When a free-standing (001) film of 6 cation layers cut from polar orthorhombic (Pca21) ZrO2 (polar axis c, 1×2 cell, with 2 × (OH⁻ added on the positive face and H⁺ added on the negative face), doped with 1 Si for Zr per 53 Å² cell, dopants in the outermost cation layer at the polarization's positive face) is calculated with r²SCAN+rVV10 (remark: this method missed its lab check), the seg. energy vs. mid-slab position (negative = favourable) is -1.124 eV per Si.
We ran LDA on r²SCAN+rVV10 geometries on an unsupported 6-cation-layer HfO2 (101) slab cleaved from the tetragonal P42/nmc phase (indexed on a 3.6 × 3.6 × 5.2 Å cell, bare, doped with 1 Si for Hf per 45 Å² cell, dopants in the outermost cation layer) (remark: the same calculation in r2SCAN+rVV10 missed its lab check; the doped film is only metastable) and found that its seg. energy vs. mid-slab position (negative = favourable) is 0.026 eV per Si.